| Formula | Case | Functional | N-N distance in the transition state (breaking bond) [Å] | Magnitude of the transition state's imaginary frequency (rigid slab) [cm-1] | Net Bader charge on the adsorbate in the transition state [e] | Zero-point correction to the forward barrier [eV] |
|---|---|---|---|---|---|---|
| dissociation of adsorbed (CH3)2NNH2 to adsorbed N(CH3)2 and NH2 on the Ru(0001) surface with CH3 preadsorbed at a coverage of 5.9 nm⁻² | 1.02 nm² cell | rev-vdW-DF2 | 1.88 | 378 | -0.10 | -0.06 |